First-principles data

Task: estimate the DD-r2SCAN result for a vacancy on the Hf sublattice in orthorhombic hafnium dioxide (space group Pca2_1, #29) (charge-state-specific ground-state geometry) (remark: a doubtful state; not checked against measurements).
Answer: charge-state transition level (-2/-4) referenced to the VBM 2.33 eV, linear pressure coefficient of ε(-2/-4) − E_VBM 17 meV/GPa and shift per unit pressure of the (-2/-4) trap depth measured from the conduction band edge, EC − ET -5 meV/GPa

Task: estimate the RPBE-D3//r2SCAN+rVV10 result for EtSH adsorbed on Si(110), with one H on each top Si atom (adsorbed as the whole molecule, 0.80 per square nanometre) (remark: not checked against measurements).
Answer: Ead (negative values indicate attraction to the surface) -0.29 eV

Task: estimate the r2SCAN + Kubo-Greenwood on PBEsol geometries result for C randomly substituted for N in tetragonal ditungsten nitride (space group I4_1/amd, #141) (3.1 defects per 100 lattice sites, i.e. 9% of the N sublattice, static lattice, directionally averaged) (remark: not checked against measurements; the extrapolation to zero broadening is over 20% unsure; may be somewhat high, as the method gives the perfect crystal a resistivity too).
Answer: residual resistivity ρ0 10.3 μΩ cm and residual resistivity per unit defect concentration 3.3 μΩ cm per % of sites

Q: What does ωB97M-V//ωB97X-D3(BJ) give for the reactant complex of the gas-phase oxidative addition Ir(acac)(cod) + HI → IrH(acac)(cod)I (singlet; acac: acetylacetonate, cod: 1,5-cyclooctadiene) (remark: not checked against measurements)?
A: The H_rel (298 K, separated reactants as zero) is -39.6 kJ mol⁻¹.

Task: estimate the rev-vdW-DF2//r2SCAN+rVV10 result for the reaction O-H* + RuCpEt(CO)2 → O-Ru(C5H5)(CO)2* + C2H6 (RuCpEt(CO)2 = dicarbonyl(cyclopentadienyl)(ethyl)ruthenium) at a full inhibitor layer of (dimethylamino)trimethylsilane (bound by SiMe3(NMe2) + H* → SiC3H9* + C2H7N; 0.7 per nm²) on methylated amorphous SiO2 (a model of SiOCH), with 2.8 Si-CH3 and 1.4 OH per nm² (1.45 nm² cell) (remark: not checked against measurements; a higher saddle may lie on the way; an unconfirmed saddle; one patch of a glass that a learned potential made; the slab may have a lower form).
Answer: transition-state level, with the zero of energy at the separated reactants 2.19 eV, activation energy Ea referenced to the adsorbed state 2.75 eV and change in transition-state energy due to the inhibitor (inhibited − uninhibited, most favorable site on each) 1.34 eV

Q: What does r²SCAN give for lanthanum- and gadolinium-doped Pca2_1 ZrO2 with the two dopants on 3.12% and 3.12% of the cation sites respectively and 1.56% of the O sites vacant for charge compensation (0 GPa, one Zr30LaGdO63 quasirandom supercell, spatially uniform +P to −P switching, tetragonal pathway) (remark: the same calculation in r2SCAN+rVV10 missed its lab check; real films switch at far lower fields)?
A: The Ec,int from the path's maximum slope, forward direction is 7.9 MV/cm and the Ec,int from the path's maximum slope, backward direction is 4.1 MV/cm.

Q: What does HSE06 + one-dimensional multiphonon theory give for a Sn substitutional on Si in sinoite (disilicon dinitride oxide) (N↑ − N↓ equivalent to 0 μB at q = 0 and 1 μB at q = -1) (remark: one charge is never the lowest (negative U); near or past the s-wave limit, so it only shows fast capture; such values missed their lab check badly, and real capture can be far faster)?
A: The σn(T = 300 K) for direct multiphonon capture of an electron at a defect of charge 0 is 2.1e-13 cm², the σn(T = 150 K) for direct multiphonon capture of an electron at a defect of charge 0 is 3.2e-13 cm², the σn(T = 450 K) for direct multiphonon capture of an electron at a defect of charge 0 is 1.6e-13 cm², the nonradiative electron capture coefficient at 300 K, direct multiphonon emission, for a center initially in charge state 0 is 3.6e-06 cm³/s and the Eσ for electron capture near 300 K, initial charge state q = 0 is -0.02 eV.

Task: estimate the HSE06 ΔSCF on r2SCAN+rVV10 geometries result for a surface Ga atom (bonded to 4 O, and to F of the adsorbate; 0.9 Å below the adsorbate-free surface's top heavy atom) beside reacted XeF2 (split into Xe (on Zn) and 2 × F (on Ga)) on bare a-InGaZnO4 (adsorbed at a surface density of 0.86 × 10¹⁴ per cm²) (remark: its lab check passed, but had no case like this; one small patch, and a learned potential made the glass; other products may be lower).
Answer: Ga 2p3/2 binding energy shift relative to the substrate peak 0.80 eV